According to rev-vdW-DF2, tBuCOOH adsorbed on bare Mo(110) (coverage 0.89 per nm², intact) has a shortest bond from adsorbate C to surface Mo of 2.18 Å.